Simulation summary

crystal & space group & case & method & maximum displacement of a host atom from its unrelaxed position [angstrom] \\
\hline
Na₂ZrF₆ & P-31m, no. 162 & neutral interstitial Zr, cell size N_atoms = 27 & r²SCAN & 0.850 \\
Ta₅NbAs₃P₃ & P3m1, no. 156 & neutral O in an interstitial position, cell size N_atoms = 36 & r²SCAN & 0.118 \\
Sr₃AsClBr₂ & P4/mmm, no. 123 & neutral interstitial Cl, cell size N_atoms = 28 & r²SCAN & 0.935 \\
Rb₂CdPb & Cmcm, no. 63 & neutral interstitial Rb, cell size N_atoms = 32 & r²SCAN & 3.451 \\
Rb2ZnAsH & P21/m & neutral Rb vacancy (17-fold site), 30-atom cell & r²SCAN & 0.227 \\
La₃CoAl₃Sn₂ & P31m, no. 157 & neutral missing La atom, cell size N_atoms = 27 & r²SCAN & 0.164 \\
Mg2Rh5CoB2 & P4/mbm & neutral B-on-Rh antisite (14-fold site), 40-atom cell & r²SCAN & 1.076 \\
RbScCr2O8 & C2/m & neutral Cr interstitial, 36-atom cell & r²SCAN & 0.770 \\